First-principles data

compound & space group & method & remark & calculated gap between filled and empty bands at the mesh's k-points, which can be wider than the band gap (0 if under 0.1 eV) [eV] \\
\hline
SmFe6As3P & P-6m2 & DFT (PBE) & 4f levels left out & 0.00 \\